| formula | symmetry | method | transverse sound velocity v_t of the polycrystalline aggregate [km s⁻¹] | Debye characteristic temperature from elastic data [K] |
|---|---|---|---|---|
| VLu₂AsO₈ | I4̄m2 | PET-OMat-S (machine-learned potential) | 2.990 | 424.3 |